BeO [P63mc, No. 186], WZ, [2-1-10] tension, other σij = 0 by r2SCAN -> d(Be–O) of the most stretched bond at tensile strain ε = 12.5% 1.748 Å, d(Be–O) of the most stretched bond at tensile strain ε = 15% 1.771 Å, d(Be–O) of the most stretched bond at tensile strain ε = 17.5% 1.796 Å, d(Be–O) of the most stretched bond at tensile strain ε = 20% 1.820 Å